TaRh2 in #65 was studied in r2SCAN+SOC, where its formation energy from the elements equals -0.6 eV per atom.
Within LDA, BaIr2Cd in R-3m is found to have a formation energy from the elements of 0.0 eV per atom.